Simulation summary

Compound	Symmetry	Method	Result
tetragonal NiRhTa₄	I422	r²SCAN	reflectance (λ = 450 nm) 57 %; reflectance (λ = 550 nm) 59 %; reflectance (λ = 633 nm) 61 %; reflectance (λ = 650 nm) 62 %
orthorhombic GeRu	Pnma	r²SCAN	ruthenium 4d occupation number per atom 7.4; occupied Ru 4d band center relative to the Fermi level -2.37 eV; germanium 4s occupation number per atom 1.3; occupied Ge 4s band center relative to the Fermi level -9.02 eV; germanium 4p occupation number per atom 2.6; occupied Ge 4p band center relative to the Fermi level -3.71 eV